Computed values

At the LAK ΔSCF on r²SCAN geometries level, a Ti atom (bonded to 6 N at 1.72 to 2.54 Å; bonded to the added N; 0.4 Å outside the electrode's outer plane against the amorphous SiO2) at N on O's site (2.1 Å into the amorphous SiO2 from the electrode's outer plane) in a stack of a-HfO2/a-SiO2 capacitor with TiN(001) top and bottom electrodes and an extra 1.7 O atoms per nm² (remark: atoms' shifts narrowly missed their lab check; one small model of the interface; the stack has a lower, rebuilt form) shows a Ti 2p3/2 CEBE (zero at EF, scale calibrated to one measured line) of 455.32 eV and a shift in the titanium 2p binding energy from its average in the interior of the electrode in the structure without the defect of 0.32 eV.

At the r²SCAN level, an extra K atom in amorphous Cu50Zr50 (relaxed from the largest voids, mean over sites) (remark: this method missed its lab check; a learned potential made the glass; single hops understate the barrier to diffusion) shows a min Em (single hop) of 0.94 eV.

According to r²SCAN+rVV10, a Si dangling bond (backed by three Si) near the interface of HfSiO4 on Si(001) (0.6 Å into the Si from interface 1, the upper (001) face of Si against HfSiO4, total charge 0, reaction: Si-H + H′2 → Si-H′ + HH′) (remark: one path at one site in one model; the same calculation in HSE06 missed its lab check) has an E(initial) w.r.t. isolated passivated site (q = 0) + gas-phase H2 of 0.02 eV, a relative energy of the transition structure (zero: neutral passivated defect alone + gaseous H2) of 1.57 eV and a final-state energy EFS measured from the neutral passivated site and gas-phase H2 at infinite separation of 0.02 eV.

According to r²SCAN, an unsupported Ø 0.74 nm nanowire with [10-10] axial orientation, made of Ni2Al3 in P-3m1 (Al14Ni8 per period, 22 atoms in total) (remark: partly reconstructed from the ideal cut; a lower structure may have been missed) has a calculated Eg of 0.10 eV.